{"formula": "near-interface Si dangling bond (back bonds: 2 Si, 1 O) in Al2O3 on Si(001)", "case": "0.6 Å into the Si from interface 2, the lower (001) face of Si against Al2O3, total charge 0, reaction: Si-F + H2O → Si-OH + HF", "xc": "HSE06 hybrid DFT", "remark": "one path at one site in one model; an end point may not be fully relaxed; not checked against measurements", "energy of the initial state with respect to a lone neutral passivated site and a free H2O molecule [eV]": -0.73, "energy at the top of the reaction barrier, taking the isolated uncharged passivated site plus H2O in vacuum as zero [eV]": 1.24}